Crystal & Method & Remark & Result \\
\hline
P63/mmc Co(0001) on I4/mcm TiSb2(101) & r²SCAN+rVV10 & - & separation work 2.67 J m⁻²; minimum atom–atom distance between film and substrate 2.38 Å; ΔΦ (Co relative to TiSb$_2$) 0.671 eV \\
Im$\bar{3}$m lithium(110)/I4/mcm dinickel boride (101) interface, lattice match 3 & r²SCAN+rVV10 & - & separation work 2.72 J m⁻²; minimum atom–atom distance between film and substrate 2.26 Å; ΔΦ (Li relative to Ni$_2$B) -1.70 eV \\
P63/mmc InGaO3(0001) on R-3m Ba3V2O8(0001) & r²SCAN+rVV10 & - & separation work 0.250 J m⁻²; minimum atom–atom distance between film and substrate 2.94 Å; dipole potential step across the interface -0.427 eV \\
P$\bar{3}$m1 Rb$_2$PtC$_2$(10$\bar{1}$0)/P$\bar{1}$ HZO(001) [baddeleyite (001)] interface & r²SCAN+rVV10 & - & separation work 0.289 J m⁻²; minimum atom–atom distance between film and substrate 3.00 Å; dipole potential step across the interface -1.31 eV \\
I4$_1$/amd BaCu$_2$O$_2$(001)/Amm2 barium titanate (100) interface & r²SCAN+rVV10 & - & separation work 2.59 J m⁻²; minimum atom–atom distance between film and substrate 1.87 Å; dipole potential step across the interface -2.25 eV \\
P6/mmm NdGa2(10-11) on P63/mmc Mg(0001) & r²SCAN+rVV10 & - & separation work 1.60 J m⁻²; minimum atom–atom distance between film and substrate 2.71 Å; ΔΦ (NdGa$_2$ relative to Mg) 0.0573 eV \\
Pnma titanium monosilicide (110)/I4/mcm Nb$_5$Ge$_3$(110) interface & r²SCAN+rVV10 & - & separation work 4.03 J m⁻²; minimum atom–atom distance between film and substrate 2.50 Å; ΔΦ (TiSi relative to Nb$_5$Ge$_3$) 0.202 eV \\
Pnma SRO(010)/Pnma calcium stannate (010) interface & r²SCAN+rVV10 & this method failed a lab check: work of separation & separation work 2.96 J m⁻² \\
Fd$\bar{3}$m dititanium carbide (100)/Fd$\bar{3}$m LaMg$_2$(100) interface & r²SCAN+rVV10 & - & separation work 2.22 J m⁻²; minimum atom–atom distance between film and substrate 2.86 Å; ΔΦ (Ti$_2$C relative to LaMg$_2$) 0.265 eV \\
I4/mmm indium(001)/Fm$\bar{3}$m potassium chloride (100) interface & r²SCAN+rVV10 & this method failed a lab check: work of separation & separation work 0.227 J m⁻² \\
Cmcm YGe(001) on P-31m CaSb2O6(10-12) & r²SCAN+rVV10 & this method failed a lab check: work of separation & separation work 2.32 J m⁻² \\
Im-3m Na(110) on P4/mcc NbTe4(100) & r²SCAN+rVV10 & - & separation work 1.22 J m⁻²; minimum atom–atom distance between film and substrate 2.95 Å; ΔΦ (Na relative to NbTe$_4$) -1.97 eV \\
R3m molybdenum disulfide (0001)/P$\bar{4}$m2 Ga$_2$AsP(112) [zincblende (110)] interface & r²SCAN+rVV10 & - & separation work 0.264 J m⁻²; minimum atom–atom distance between film and substrate 3.44 Å; dipole potential step across the interface 0.113 eV \\
R$\bar{3}$m nickel bromide (0001)/Cmm2 V$_2$MoO$_8$(010) interface & r²SCAN+rVV10 & - & separation work 0.266 J m⁻²; minimum atom–atom distance between film and substrate 3.23 Å; dipole potential step across the interface -0.244 eV \\
P4$_2$/mnm magnesium fluoride (110)/Pnma strontium zinc oxide (001) interface & r²SCAN+rVV10 & - & separation work 1.07 J m⁻²; minimum atom–atom distance between film and substrate 2.01 Å; dipole potential step across the interface 1.43 eV \\
P6$_3$/mmc Ta$_4$AlC$_3$(0001)/Im$\bar{3}$m tungsten(110) interface & r²SCAN+rVV10 & - & separation work 5.51 J m⁻²; minimum atom–atom distance between film and substrate 2.67 Å; ΔΦ (Ta$_4$AlC$_3$ relative to W) -0.0700 eV \\
Cmcm zirconium monosilicide (010)/I4/mmm diplatinum silicide (101) interface, lattice match 2 & r²SCAN+rVV10 & - & separation work 2.84 J m⁻²; minimum atom–atom distance between film and substrate 2.26 Å; ΔΦ (ZrSi relative to Pt$_2$Si) -0.531 eV \\
Fm$\bar{3}$m aluminum(111)/Pm$\bar{3}$n Mo$_3$Ga(110) interface, lattice match 2 & r²SCAN+rVV10 & - & separation work 4.57 J m⁻²; minimum atom–atom distance between film and substrate 2.54 Å; ΔΦ (Al relative to Mo$_3$Ga) 0.176 eV \\
Fd$\bar{3}$m ScNi$_2$(100)/P4$_2$/nmc hafnium oxide (100) interface, lattice match 3 & r²SCAN+rVV10 & this method failed a lab check: work of separation & separation work 2.06 J m⁻² \\
R3m RbIO3(11-20) on I-42d CuGaSe2(110), fit 2 & r²SCAN+rVV10 & - & separation work 0.501 J m⁻²; minimum atom–atom distance between film and substrate 1.96 Å; dipole potential step across the interface -1.15 eV \\
F$\bar{4}$3m indium phosphide (111)A/R$\bar{3}$c alumina(0001) interface, lattice match 2 & r²SCAN+rVV10 & - & separation work 1.20 J m⁻²; minimum atom–atom distance between film and substrate 2.35 Å; dipole potential step across the interface 0.886 eV \\
Pm$\bar{3}$m scandium trialuminide (100)/R$\bar{3}$m RbDyS$_2$(10$\bar{1}$1) interface, lattice match 3 & r²SCAN+rVV10 & this method failed a lab check: work of separation & separation work 0.557 J m⁻² \\
P4/nmm BaHfN$_2$(001)/Fd$\bar{3}$m germanium(110) interface, lattice match 3 & r²SCAN+rVV10 & - & separation work 0.921 J m⁻²; minimum atom–atom distance between film and substrate 1.83 Å; dipole potential step across the interface -2.67 eV \\
F$\bar{4}$3m gallium arsenide (111)B/I4/mcm thallium monoselenide (100) interface & r²SCAN+rVV10 & - & separation work 1.21 J m⁻²; minimum atom–atom distance between film and substrate 2.37 Å; dipole potential step across the interface -0.0263 eV \\